| Compound | Space group | Functional | Result |
|---|---|---|---|
| C12H28N6NiS2 | P-1 | r2SCAN+rVV10 | effective mass of holes at an angle of 16° to [1−11] 2.9 m_0; effective mass of holes at an angle of 19° to [1−1−1] 4.3 m_0; effective hole mass along a direction tilted 20° from the normal to the b–c plane 12 m_0 |
| TiPdNi2O6 | R3 | r2SCAN+U | K0 211 GPa |